Computed values

We ran r2SCANh on TlSr₇Ag₈SiO₃₂As₇ [Cm] and found that its crystal density is 5.62 g cm⁻³.